Computed values

A dilute Fe solute in Zr7N8 (P-1) was studied in GGA-PBEsol, where its Zr-site substitutional solution enthalpy of Fe equals 0.96 eV, its heat of solution of iron on the zirconium sublattice at the solubility limit equals 1.19 eV and its misfit volume of substitutional iron on the zirconium sublattice equals -3.3 Å3.